DFT results

the reaction SiI3* → SiI2* + I* on Mo/Si-terminated tetragonal MoSi2(110)
functional: rev-vdW-DF2
Si-I distance in the transition state (breaking bond): 2.93 Å
magnitude of the transition state's imaginary frequency (rigid slab): 71 cm-1
net Bader charge on the adsorbate in the transition state: -0.58 e
zero-point correction to the forward barrier: -0.02 eV

decomposition of adsorbed SiH2I2 to adsorbed SiH2I and adsorbed I on silicon-terminated tetragonal WSi2(112) with 5.6 preadsorbed iodine atoms per square nanometer, in-plane cell area 1.24 nm²
functional: rev-vdW-DF2
remark: the layer has a lower arrangement that the search missed; the surface itself rearranges; the layer rearranges into a higher form than its reference, and a lower one may exist; may include a further rebuilding of the surface
Si-I distance in the transition state (breaking bond): 2.82 Å
magnitude of the transition state's imaginary frequency (rigid slab): 190 cm-1
net Bader charge on the adsorbate in the transition state: -0.12 e
zero-point correction to the forward barrier: -0.04 eV

breakup of surface-bound SiI2OCH(CH3)2 into surface-bound SiIOCH(CH3)2 and I fragments on (021)-oriented, Si-terminated C49 TiSi2 (crystal axes chosen so that a < c < b)
functional: rev-vdW-DF2
remark: the saddle is mainly another motion than the bond's breaking
Si-I distance in the transition state (breaking bond): 2.62 Å
magnitude of the transition state's imaginary frequency (rigid slab): 10 cm-1
net Bader charge on the adsorbate in the transition state: -0.66 e
zero-point correction to the forward barrier: -0.02 eV